Calculated properties

Calculations on orthorhombic yttrium aluminum selenide (Y$_4$AlSe$_2$) (Cmcm) with HSE (remark: doubtful: it includes the strain energy of another functional's geometry) yield a ΔE$_f$ of -1.30 eV atom⁻¹.
With GGA-PBEsol, we obtain for tetragonal hafnium tantalum nitride (HfTa$_4$N$_4$) (I4/m) a ΔE$_f$ of -1.19 eV atom⁻¹.
Calculations on Ti3MoC3N (R3m) with r2SCAN+SOC (remark: doubtful: it includes the strain energy of another functional's geometry) yield a ΔE$_f$ of -1.05 eV atom⁻¹.
With r²SCAN, we obtain for tetragonal intermetallic LaRhNiAl$_2$ (P4/nmm) a ΔE$_f$ of -0.74 eV atom⁻¹.
With PET-OMat-S (machine-learned potential), we obtain for HfZr2Ru3Co3Al3 (Imm2) a ΔE$_f$ of -0.64 eV atom⁻¹.
Calculations on tetragonal intermetallic BaPd$_2$Ag$_4$ (I4/mmm) with DFT-LDA (remark: doubtful: it includes the strain energy of another functional's geometry) yield a ΔE$_f$ of -0.15 eV atom⁻¹.
With r²SCAN, we obtain for Ca4Ag3AuPb8 (I-42m) a ΔE$_f$ of -0.36 eV atom⁻¹.
With PET-MAD-S 1.6+D3(BJ) (machine-learned potential), we obtain for a free-standing 2D crystal of trigonal palladium vanadium sulfide (Pd$_3$V$_2$S$_8$) (P$\bar{3}$m1) (1 monolayer) a ΔE$_f$ of -0.54 eV atom⁻¹.
Calculations on monoclinic indium tin iodide (InSnI$_3$) (C2/m) with HSE yield a ΔE$_f$ of -0.60 eV atom⁻¹.
With HSE, we obtain for tetragonal intermetallic Fe$_5$Ga$_2$Al (I4/mmm) (remark: doubtful: it includes the strain energy of another functional's geometry) a ΔE$_f$ of 0.04 eV atom⁻¹.
Calculations on rhombohedral intermetallic PtAg (R$\bar{3}$m) with PET-OMat-S (machine-learned potential) yield a ΔE$_f$ of -0.02 eV atom⁻¹.
With r2SCAN+D3(BJ), we obtain for monoclinic Nb$_2$Mo$_2$S$_3$Se$_5$ (Cm) a ΔE$_f$ of -0.98 eV atom⁻¹.
Calculations on hexagonal cobalt aluminum silicide (CoAl$_6$Si$_2$) (P$\bar{6}$2m) with vdW-DF-C09 (remark: doubtful: it includes the strain energy of another functional's geometry) yield a ΔE$_f$ of -0.18 eV atom⁻¹.
Calculations on cubic Al$_4$As$_3$P (Pm$\bar{3}$m) with rSCAN yield a ΔE$_f$ of -0.30 eV atom⁻¹.
With MACE-MPA-0 (machine-learned potential), we obtain for TiAlMo12 (P2/m) a ΔE$_f$ of -0.09 eV atom⁻¹.
With GGA-PBEsol, we obtain for tetragonal intermetallic Sc$_2$Hf$_3$ZrZn$_6$ (I4mm) a ΔE$_f$ of -0.28 eV atom⁻¹.